Computed values

As4 In7 N2 P1 (space group Imm2), at 3 GPa by PET-OMAD-S+D3(BJ) (machine-learned potential) => cell volume per atom 22.1 A^3/atom
Fe2 Mn3 Pt1 (space group P3m1) by PBEsol (remark: not the ground state; doubtful) => lowest zone-centre optic mode frequency (negative when imaginary) 70.70 cm-1